DFT results

orthorhombic Co5CuAl6 in Cmmm, orthorhombic by MS1 → density of states within about 0.4 eV of the Fermi level 0.345 states/eV per atom, spin polarisation near the Fermi level 36.85 %, largest spin moment on one atom 0.881 μB
LaPt3B in Pm, neutral Pt vacancy (12-fold site), 30-atom cell by PBEsol → density of states within about 0.4 eV of the Fermi level 0.248 states/eV per atom
orthorhombic Y2PtSi3 in Fmmm, orthorhombic by r2SCAN+SOC → density of states within about 0.4 eV of the Fermi level 0.335 states/eV per atom
tetragonal MgZnGa6 in P4/mmm, tetragonal, neutral vacancy on the magnesium sublattice, 32-atom cell by AM05 → density of states within about 0.4 eV of the Fermi level 0.364 states/eV per atom
rhombohedral Ti3AlC in R-3m, rhombohedral, bromine-on-carbon substitution, 1 in 7 by LDA → density of states within about 0.4 eV of the Fermi level 0.863 states/eV per atom
trigonal Al3BN2P2 in P3m1, trigonal, neutral hydrogen at an interstitial site, 32-atom cell by LDA → density of states within about 0.4 eV of the Fermi level 0.054 states/eV per atom
La2Pd5Ge2 in P4/mmm by r2SCAN → density of states within about 0.4 eV of the Fermi level 0.451 states/eV per atom
Ni5ZnAl2 in Cmmm, neutral Zn vacancy, 32-atom cell by HSE06 → density of states within about 0.4 eV of the Fermi level 0.306 states/eV per atom
tetragonal PdAu12Ag3 in P4/mmm, tetragonal by r2SCAN+SOC → density of states within about 0.4 eV of the Fermi level 0.308 states/eV per atom
orthorhombic Hf3TaN4 in Pmm2, orthorhombic by r2SCAN → density of states within about 0.4 eV of the Fermi level 0.308 states/eV per atom
tetragonal Hf3Ge2 in P4/mbm, tetragonal, gold-on-germanium substitution, 1 in 12 by LDA → density of states within about 0.4 eV of the Fermi level 0.710 states/eV per atom
monoclinic NaAg2Tl3S6 in C2/m, monoclinic by PBEsol+D3(BJ) → density of states within about 0.4 eV of the Fermi level 0.314 states/eV per atom
tetragonal Ca2Pt4SnSi3 in P-4m2, tetragonal, neutral vacancy on the silicon sublattice (5-fold site), 30-atom cell by PBEsol → density of states within about 0.4 eV of the Fermi level 0.440 states/eV per atom
trigonal HfNb3Mo2N6 in P3m1, trigonal, oxygen-on-nitrogen substitution (site 5 of 6), 16.7% O by r2SCAN → density of states within about 0.4 eV of the Fermi level 0.407 states/eV per atom
trigonal ScPd2AgGa2 in P-3m1, trigonal by mBEEF → density of states within about 0.4 eV of the Fermi level 0.414 states/eV per atom
tetragonal Ni4In2Sn5Bi in P-42m, tetragonal by r2SCAN+rVV10 → density of states within about 0.4 eV of the Fermi level 0.399 states/eV per atom, energy of mixing from Ni2InSn3 and Ni2InBi3 in the P42/mcm structure 23.87 meV/atom
Ca3Ag8Ga in Cm, neutral Ca vacancy (next to 12 Ag, 3 Ca and 1 Ga), 36-atom cell by r2SCAN+SOC → density of states within about 0.4 eV of the Fermi level 0.402 states/eV per atom
rhombohedral Tb2PtAl6Si4 in R-3m, rhombohedral, gold-on-platinum substitution, 1 in 4 by PBEsol → density of states within about 0.4 eV of the Fermi level 1.132 states/eV per atom, spin polarisation near the Fermi level -76.97 %, net spin moment of the cell 46.38 μB, largest spin moment on one atom 5.806 μB
hexagonal TaNbCAs in P63mc, hexagonal, tungsten-on-tantalum substitution, 1 in 8 by MS0 → density of states within about 0.4 eV of the Fermi level 0.341 states/eV per atom
monoclinic Nb2CoSi2 in C2/m, monoclinic, platinum-on-cobalt substitution, 1 in 6 by r2SCAN+rVV10 → density of states within about 0.4 eV of the Fermi level 0.492 states/eV per atom
Lu2V3O8 in C2/m by PBEsol → density of states within about 0.4 eV of the Fermi level 0.529 states/eV per atom, spin polarisation near the Fermi level 88.00 %, largest spin moment on one atom 1.594 μB
InAl2C in P63/mmc by SOGGA → density of states within about 0.4 eV of the Fermi level 0.176 states/eV per atom
cubic MgLaCuGa in F-43m, cubic, indium-on-magnesium substitution, 1 in 8 by HSE06 → density of states within about 0.4 eV of the Fermi level 0.368 states/eV per atom
VMoMn4 in F-43m, Co substituting for Mn, 1 in 16 by HSE06 → density of states within about 0.4 eV of the Fermi level 0.807 states/eV per atom
cubic CoPt3 in Pm-3m, cubic, manganese-on-cobalt substitution, 1 in 8 by r2SCAN → density of states within about 0.4 eV of the Fermi level 0.774 states/eV per atom, spin polarisation near the Fermi level -14.40 %, net spin moment of the cell 24.8 μB, largest spin moment on one atom 4.131 μB
Y2ZnAl in P4/mmm, neutral Y-on-Al antisite, 32-atom cell by SOGGA → density of states within about 0.4 eV of the Fermi level 0.869 states/eV per atom
monoclinic Ba2Ir2S3O in Pm, monoclinic by r2SCAN → density of states within about 0.4 eV of the Fermi level 0.404 states/eV per atom
Hf3Zr5N8 in P3m1, Ta substituting for Zr (site 2 of 5), 6.67% Ta by HSE06 → density of states within about 0.4 eV of the Fermi level 0.209 states/eV per atom
TlInSb4 in P6/mmm, neutral Sb-on-Tl antisite, 36-atom cell by r2SCAN → density of states within about 0.4 eV of the Fermi level 0.478 states/eV per atom
orthorhombic Zr3AlN in Cmcm, orthorhombic by HSE06 → density of states within about 0.4 eV of the Fermi level 0.421 states/eV per atom
orthorhombic Au2Ag in Pnma, orthorhombic, neutral vacancy on the gold sublattice (site 2 of 2), 24-atom cell by HISS → density of states within about 0.4 eV of the Fermi level 0.212 states/eV per atom
Au4Ag5InSn2 in P3m1, Zn substituting for Sn (site 1 of 2), 1 in 8 by WC → density of states within about 0.4 eV of the Fermi level 0.289 states/eV per atom